Calculated properties

- Sn4AsF4Cl [Cm, No. 8]: MS2 (remark: doubtful: it includes the strain energy of another functional's geometry) heat of formation -1.27 eV atom⁻¹